## NdGa2 (P6/mmm)
DFT-r2SCAN results
average Bader volume of Nd: 21.8 Å³
average Bader volume of Ga: 22.8 Å³

## SrGa5 (I4/mmm)
DFT-r2SCAN results
L* (CIELAB colour): 82
CIELAB red-green coordinate a*: 1
b* value: 1
colour coordinate C* (CIELAB): 1

## Pd5Pt2Au5 (C2/m)
DFT-r2SCAN results
L* (CIELAB colour): 83
CIELAB red-green coordinate a*: 1
b* value: 6
colour coordinate C* (CIELAB): 6

## TiCrSi (P-62m)
DFT-r2SCAN results
imaginary part of the dielectric constant due to interband transitions at 0.5 eV: 39
imaginary part of the dielectric constant due to interband transitions at 0.75 eV: 27
imaginary part of the dielectric constant due to interband transitions at 1 eV: 26
imaginary part of the dielectric constant due to interband transitions at 1.25 eV: 28
imaginary part of the dielectric constant due to interband transitions at 1.5 eV: 37
imaginary part of the dielectric constant due to interband transitions at 2 eV: 22

## SrZnPdF6 (P312)
DFT-r2SCAN results
average on-site plus induced spin moment μs per Pd: 2 μ_B

## Cr2RhB2 (Immm)
DFT-r2SCAN results
net magnetic moment μ: 0.00 Bohr magnetons per atom

## KBaOsO4 (I4mm)
DFT-r2SCAN results
magnitude of CQ(Ba): 4.15 MHz
highest Ba NQR frequency: 2.08 MHz

## Mg7Ga (I4/mmm)
DFT-r2SCAN results
bare conduction-electron plasma energy Ep: 7.04 eV
smallest principal Drude plasma energy ħω_p: 6.39 eV
lowest plasmon energy: 11.53 eV
quasi-static Q_LSPR (−ε1/ε2) at 633 nm: 2.5
solar absorptance αs (opaque): 12 %
visible light transmittance of a 10 nm film: 21 %

## La2CoIr4P3 (P-4m2)
DFT-r2SCAN results
average Bader volume of La: 18.8 Å³
average Bader volume of Co: 11.3 Å³
average Bader volume of Ir: 19.2 Å³
average Bader volume of P: 14.7 Å³

## HfZr2Pt9 (P4/mmm)
DFT-r2SCAN results
imaginary part of the dielectric constant due to interband transitions at 0.5 eV: 0.44
imaginary part of the dielectric constant due to interband transitions at 0.75 eV: 2.6
imaginary part of the dielectric constant due to interband transitions at 1 eV: 7.5
imaginary part of the dielectric constant due to interband transitions at 1.25 eV: 17
imaginary part of the dielectric constant due to interband transitions at 1.5 eV: 27
imaginary part of the dielectric constant due to interband transitions at 2 eV: 35

## Rb2PbSn2Se4 (C2/m)
r2SCAN+rVV10 results
E_hull: 25 meV/atom
cohesive energy per atom: 3.35 eV atom⁻¹
density: 5.39 g/cc
energy of formation including the spin-orbit interaction: -0.820 eV atom⁻¹

## HfMn6Ge6 (P6/mmm)
DFT-r2SCAN results
V/N: 14.0 Å³ per atom

## Y4Mg3Fe (P4/mmm)
DFT-r2SCAN results
λ_dip (reflectance): 580 nm
reflectance R(λ_dip): 48 %

## Au10ZnIn6 (C2/m)
DFT-r2SCAN results
formation energy from the elements: -0.16 eV atom⁻¹

## Ga3Pu(BO3)4 (C2)
DFT-r2SCAN results
net magnetic moment μ: 0.25 Bohr magnetons per atom

## C8H5BrCl3N3 (P21/m)
r2SCAN+rVV10 results
electron effective mass for density of states calculations: 6.1 mₑ
effective DOS Nc (T = 300 K): 3.8e+20 cm⁻³
gap to the next-higher conduction band: 0.00 eV
mh*: 15 mₑ
mdh*: 11 mₑ
effective density of states in the valence band at 300 K: 9.3e+20 cm⁻³

## Sc5CS5 (C2/m)
DFT-r2SCAN results
C44: 53.6 GPa
C55: 75.6 GPa
C66: 60.8 GPa
C15: -16.2 GPa
C25: 3.2 GPa
C35: 7.2 GPa

## CaRuIrP2 (I-4m2)
DFT-r2SCAN results
Ru 4d PDOS per atom integrated over occupied states: 7.5
EF-referenced center of mass of the occupied Ru 4d partial DOS: -3.33 eV
Ir 5d PDOS per atom integrated over occupied states: 8.0
EF-referenced center of mass of the occupied Ir 5d partial DOS: -4.19 eV
P 3p PDOS per atom integrated over occupied states: 3.6
EF-referenced center of mass of the occupied P 3p partial DOS: -5.71 eV

## La3Pd4 (R-3)
DFT-r2SCAN results
formation energy from the elements: -0.86 eV atom⁻¹

## Rb2LiCaCl5 (Cmc21)
r2SCAN+rVV10 results
shortest Li–Cl bond length: 2.27 Å
shortest Ca–Cl bond length: 2.66 Å
shortest Rb–Cl bond length: 3.16 Å

## CaV3O(PO4)3 (P21)
r2SCAN+U shifted to the HSE06 gap results
refractive index extrapolated to infinite wavelength: 1.78
high-frequency dielectric constant: 3.16
refractive index at 589 nm: 1.82
Δn (long-wavelength limit): 0.037
589 nm birefringence: 0.050
photon energy at which the direct absorption coefficient reaches 1 μm⁻¹: 2.93 eV

## Ce2PaO6 (Immm)
DFT-r2SCAN results
Pa 5f PDOS per atom integrated over occupied states: 1.5
EF-referenced center of mass of the occupied Pa 5f partial DOS: -4.04 eV
O 2p PDOS per atom integrated over occupied states: 4.6
EF-referenced center of mass of the occupied O 2p partial DOS: -4.32 eV

## La4RuIn (F-43m)
DFT-r2SCAN results
L* (CIELAB colour): 81
CIELAB red-green coordinate a*: 1
b* value: 2
colour coordinate C* (CIELAB): 2

## MnPd14Cu (P4/mmm)
DFT-r2SCAN results
G-modulus: 57.8 GPa
Young's modulus E: 156 GPa
ν: 0.35
density: 11.3 g/cc
modulus of hydrostatic compression: 177 GPa
universal elastic anisotropy (AU): 1.4